tetragonal trilead tetraoxide, O-site B (site 1 of 2), 1 in every 16 substituted
functional: HSE06
calculated maximum gap around the Fermi energy: 1.010 eV
calculated HOMO-LUMO energy gap ΔE_HL: 1.010 eV
total magnetization of the cell: 1 Bohr magnetons
largest local magnetic moment (spin contribution): 0.240 Bohr magnetons
experiment: undoped Pb3O4 (red lead, P42/mbc): band gap 2.25 eV

orthorhombic NaC (disodium acetylide) in No. 71
functional: WC
calculated maximum gap around the Fermi energy: 3.522 eV
calculated HOMO-LUMO energy gap ΔE_HL: 3.522 eV